Simulation summary

According to LAK on r2SCAN geometries, a Zn atom (bonded to 4 O; 2.27 Å from the defect) at an O vacancy (charge +2; the missing O was bonded to 1 In and 2 Zn; nearest metals Zn at 1.9 Å, Zn at 2.3 Å, In at 2.4 Å, Zn at 3.3 Å and In at 3.3 Å) in amorphous InGaZnO4 (cooled at 270 K/ps) (remark: such values missed their lab check; a learned potential made the glass) has a quadrupole coupling C_Q of ⁶⁷Zn of -41.1 MHz.